Simulation summary

As1 Bi1 S1 Te2 in P2/m, monoclinic | r2SCAN+D3(BJ) | avg. NN distance at the As site (6 neighbors) 2.861 Å
As2 Ca1 O1 S3 in Cm, monoclinic | DFT-PBEsol | avg. NN distance at the As site (6 neighbors) 2.616 Å
AuAsO2 in P21/m | DFT-PBEsol | avg. NN distance at the As site (6 neighbors) 2.251 Å